Computed values

At the PET-MAD-S 1.6 (machine-learned potential) level, ordered Sr3Al0.5In0.5O (Fm-3m, No. 225) (biaxially strained by -0.75% in the (001) plane) shows an energy relative to the unstrained cell of 0.762 meV/atom and a mean in-plane stress, positive in tension of -0.589 GPa. At the BLYP level, Te (P3_121, No. 152) (uniaxially strained by +2.4% along [0001], zero transverse strain) shows an energy relative to the unstrained cell of 3.313 meV/atom and a uniaxial stress, positive in tension of 0.965 GPa.